KHf2N3 in P63/mmc was studied in HSE06, where its calculated minimum vertical gap between the valence and conduction bands equals 3.55 eV and its calculated SOC-corrected band gap equals 2.71 eV.